DFT results

(111) surface of germanium with every outermost atom terminated by a single hydrogen atom, etch step (*Ge)SiCl3 + HF(g) → *GeH + SiCl3F(g) (HF breaking the last Si-Ge back bond), 1.25 nm² cell; r2SCAN+rVV10; bond length d_Ge–H in the product for the bond formed in the reaction 1.54 Å